{"formula": "Co4Ni", "sg": "Immm", "case": "-1.2% biaxial strain in the (100) plane", "xc": "r²SCAN", "longest distance from Ni to its first shell of neighbours [Å]": 2.490, "strain normal to the (100) plane [%]": 0.859}
{"formula": "ZnNiLa2", "sg": "Amm2, orthorhombic", "case": "at 1.5 gigapascals", "xc": "GGA-PBEsol", "longest distance from Ni to its first shell of neighbours [Å]": 3.098, "change in volume [%]": -3.362}